orthorhombic Li₂SrSiTe₄ [I222] was studied in TASK, where its effective mass of electrons equals 0.35 mₑ.
Within MS1, tetragonal PbScAgO₄ [I4̄] is found to have an effective mass of electrons of 0.67 mₑ.